Calculated properties

Calculations on the CH₃CH₂CH₃ adsorbate on Pt(111) with detailed balance with unit sticking on rev-vdW-DF2 (remark: this method missed its lab check on binding energies) yield a log10 k_des (s⁻¹) at 200 °C of 10.9, a log10 k_des (s⁻¹) at 300 °C of 11.6 and a log10 k_des (s⁻¹) at 400 °C of 12.0.
With detailed balance with unit sticking on optB88-vdW//rev-vdW-DF2, we obtain for Ni(dmap)2 adsorbed on Ni/Si-terminated NiSi(010) (axes b < a < c) (dmap: 1-dimethylamino-2-propoxide) (remark: the same calculation in rev-vdW-DF2 missed its lab check on binding energies; some starts fell apart, so it may be short-lived) a log10 k_des (s⁻¹) at 200 °C of -22.5, a log10 k_des (s⁻¹) at 300 °C of -15.5 and a log10 k_des (s⁻¹) at 400 °C of -10.6.
Calculations on Al(CH₃)I₂ adsorbed on Al/Cu-terminated η2-CuAl(001) (axes b < c < a) with detailed balance with unit sticking on rev-vdW-DF2 (remark: this method missed its lab check on binding energies) yield a log10 k_des (s⁻¹) at 200 °C of -6.0, a log10 k_des (s⁻¹) at 300 °C of -1.9 and a log10 k_des (s⁻¹) at 400 °C of 0.9.
With detailed balance with unit sticking on optB88-vdW//rev-vdW-DF2, we obtain for cyclic surface species [CH(SiI₃)CHCHCHCH] on the Si termination of Mo₅Si₃(110) (remark: the same calculation in rev-vdW-DF2 missed its lab check on binding energies; some starts fell apart, so it may be short-lived) a log10 k_des (s⁻¹) at 200 °C of 0.7, a log10 k_des (s⁻¹) at 300 °C of 4.1 and a log10 k_des (s⁻¹) at 400 °C of 6.4.
With detailed balance with unit sticking on RPBE//rev-vdW-DF2, we obtain for Al(MeCp)Cl2 adsorbed on Al-terminated D023-ZrAl3(110) (remark: the same calculation in rev-vdW-DF2 missed its lab check on binding energies) a log10 k_des (s⁻¹) at 200 °C of 7.7, a log10 k_des (s⁻¹) at 300 °C of 9.4 and a log10 k_des (s⁻¹) at 400 °C of 10.6.
Calculations on adsorbed Ru(CO)₅ on Al/Ru-terminated RuAl(110) with detailed balance with unit sticking on r2SCAN+rVV10//rev-vdW-DF2 (remark: the same calculation in rev-vdW-DF2 missed its lab check on binding energies; a pose with a barely broken bond is lower; some starts fell apart, so it may be short-lived; the slab's lower magnetic state isn't used) yield a log10 k_des (s⁻¹) at 200 °C of -32.6, a log10 k_des (s⁻¹) at 300 °C of -23.5 and a log10 k_des (s⁻¹) at 400 °C of -17.2.
Calculations on CH₃C(CH₂)NH₂ adsorbed on the Al-terminated NiAl(100) surface with detailed balance with unit sticking on RPBE//rev-vdW-DF2 (remark: the same calculation in rev-vdW-DF2 missed its lab check on binding energies) yield a log10 k_des (s⁻¹) at 200 °C of 2.4, a log10 k_des (s⁻¹) at 300 °C of 5.2 and a log10 k_des (s⁻¹) at 400 °C of 7.2.
Calculations on Al(CH₂CHCH₂)Cl₂ adsorbed on the Al-terminated Ni₂Al₃(101̄1) surface with detailed balance with unit sticking on optB88-vdW//rev-vdW-DF2 (remark: the same calculation in rev-vdW-DF2 missed its lab check on binding energies) yield a log10 k_des (s⁻¹) at 200 °C of -10.8, a log10 k_des (s⁻¹) at 300 °C of -5.6 and a log10 k_des (s⁻¹) at 400 °C of -1.9.
With detailed balance with unit sticking on optB88-vdW//rev-vdW-DF2, we obtain for O2 adsorbed on Rh(100) (remark: the same calculation in rev-vdW-DF2 missed its lab check on binding energies) a log10 k_des (s⁻¹) at 200 °C of -4.0, a log10 k_des (s⁻¹) at 300 °C of -0.4 and a log10 k_des (s⁻¹) at 400 °C of 2.0.